Calculated properties

r2SCAN+rVV10 gives Ge2CdO2I2 in C2/m, no. 12 an electron band mass of 0.44 m_0. r2SCAN+D3(BJ) predicts that SeOCl2 in Pca21 has an electron band mass of 1.52 m_0. r2SCAN+D3(BJ) gives AlGaS2 in Cm, no. 8 (keeping the AlGaSe2 lattice) an electron band mass of 0.27 m_0. BLYP gives Ge3SeTe2 in P3m1 (remark: doubtful: it relaxed to a cell whose proportions differ from the given one's by over 8%) an electron band mass of 0.27 m_0. r2SCAN+SOC predicts that Lu8O8H7F in R3m, no. 160 has an electron band mass of 0.87 m_0. TASK predicts that K2AlGaS4 in C2, no. 5 (remark: doubtful) has an electron band mass of 4.44 m_0. LDA predicts that BeCu2GeS4 in I-4 (remark: doubtful) has an electron band mass of 0.20 m_0. LDA gives C7H5ClO2 in P21, no. 4 an electron band mass of 3.99 m_0.